{"formula": "hexagonal phosphorus pentafluoride", "sg": "P6_3/mmc, no. 194", "xc": "r2SCAN", "electronic permittivity by r2SCAN": 1.81}
{"formula": "MgHfN2", "sg": "R-3m", "xc": "r2SCAN", "electronic permittivity by r2SCAN": 7.18}
{"formula": "tetragonal vanadium pentoxide", "sg": "P4/n, no. 85", "expt.": "V2O5 (Pmmn): electronic permittivity 4", "xc": "r2SCAN", "electronic permittivity by r2SCAN": 5.51}
{"formula": "N-Nb2O5", "sg": "C2/m", "xc": "r2SCAN", "electronic permittivity by r2SCAN": 4.92}
{"formula": "rhombohedral ordered CaTe0.2S0.8", "sg": "R-3m, no. 166", "xc": "r2SCAN", "electronic permittivity by r2SCAN": 4.97}
{"formula": "trigonal ordered NaSe0.5S0.5", "sg": "P-3m1, no. 164", "xc": "r2SCAN", "electronic permittivity by r2SCAN": 4.40}
{"formula": "orthorhombic BeSiAs2", "sg": "Pna2_1, no. 33", "xc": "r2SCAN", "electronic permittivity by r2SCAN": 9.53}
{"formula": "triclinic Tl9GaTi3O12", "sg": "P1, no. 1", "xc": "r2SCAN", "electronic permittivity by r2SCAN": 5.49}
{"formula": "monoclinic Ba2SiSe2S2", "sg": "P2_1/m, no. 11", "xc": "r2SCAN", "electronic permittivity by r2SCAN": 4.80}
{"formula": "monoclinic Ba3Sr6Mg6Cu6As4P8", "sg": "C2/m, no. 12", "xc": "r2SCAN", "electronic permittivity by r2SCAN": 9.23}
{"formula": "triclinic Cu2HfI6", "sg": "P1, no. 1", "xc": "r2SCAN", "electronic permittivity by r2SCAN": 5.07}
{"formula": "tetragonal Ba2HfO4", "sg": "I4/mmm, no. 139", "xc": "r2SCAN", "electronic permittivity by r2SCAN": 4.07}